Calculated properties

Q: What does r2SCAN give for YMoIBr₅ (F222, No. 22) (remark: the magnetic order is undecided)?
A: The net magnetic moment μ is 0.4 Bohr magnetons per atom.

Task: estimate the r2SCAN result for NaAg2F3 (R-3m).
Answer: r2SCAN high-frequency relative permittivity 3.25